Crystal	Symmetry	System	Theory	Remark	Result
Ba$_2$GeS$_3$	C2/c	-	r2SCAN	-	mean electron mass 0.62 electron masses
chalcopyrite GaAgS$_2$	I$\bar{4}$2d	under biaxial strain of +1.6% in the (110) plane	r2SCAN	doubtful: two programs disagree under PBEsol	energy relative to the unstrained cell 3.497 meV/atom
intermetallic Ba$_2$Zn$_7$Sn	P$\bar{4}$m2	at the lattice parameters of Ba$_2$Zn$_7$Al	vdW-DF3-opt2	-	density of states within about 0.2 eV of the Fermi level 0.676 states/eV per atom
intermetallic FeMn$_5$	P4/mmm	-	HSE06	doubtful: the cells may be in different spin or electronic states, so their differences needn't come from the stated change	density of states within about 0.2 eV of the Fermi level 0.531 states/eV per atom; spin polarisation near the Fermi level -22.39 %; largest spin moment on one atom 3.301 μB
Sb2Ga2Se3Te3	P2/m	+3.6% shear strain between [010] and [100]	TASK	-	density of states within about 0.2 eV of the Fermi level 0.311 states/eV per atom
C$_7$H$_4$F$_2$Se	P2$_1$/m	-	r2SCAN+D3(BJ)	doubtful	hole mass (harmonic mean over directions) 6.238 m_e
Cd2ZnO3	P-3m1	-	MACE-MPA-0 (machine-learned potential)	-	volume 12.4 Å³ per atom
strontium titanium platinum oxide Sr$_2$TiPtO$_6$	P4/mbm	-	MACE-MPA-0 (machine-learned potential)	-	transverse speed of sound in a polycrystal 3.157 km/s; elastic Debye temperature 453.0 K